Simulation summary

Task: estimate the rev-vdW-DF2 with spin-orbit coupling result for a 5-layer stack of H-MoTe2 in AbA CaC AbA BcB CaC stacking (sites labeled bottom to top, uppercase for anions and lowercase for cations) (remark: not checked against measurements).
Answer: site-averaged electrostatic potential difference φ_2 − φ_1 (layers indexed bottom to top) 62.4 mV, site-averaged electrostatic potential difference φ_3 − φ_2 (layers indexed bottom to top) -56.3 mV, site-averaged electrostatic potential difference φ_4 − φ_3 (layers indexed bottom to top) -59.5 mV and site-averaged electrostatic potential difference φ_5 − φ_4 (layers indexed bottom to top) -65.6 mV